First-principles data

| Formula | Space group | System | Theory | Result |
|---|---|---|---|---|
| In6N5P | Cm | - | SevenNet-0 (machine-learned potential) | lowest optical phonon at the zone centre (negative if imaginary) 43.09 cm⁻¹ |
| ordered BaZr0.5Ti0.5O3 | P4mm | on the lattice of Pb2ZrTiO6 | DFT (PBE) | lowest optical phonon at the zone centre (negative if imaginary) 82.63 cm⁻¹; mean electronic relative permittivity 5.095; long-wavelength refractive index (mean over directions) 2.257; birefringence (extraordinary less ordinary index) -0.124 |
| cesium hexachlorotitanate (Cs2TiCl6) | Fm-3m | - | PW91 | lowest optical phonon at the zone centre (negative if imaginary) 38.14 cm⁻¹ |
| K2O6WZr | P4/mmm | - | DFT (PBE) | lowest optical phonon at the zone centre (negative if imaginary) -261.9 cm⁻¹ |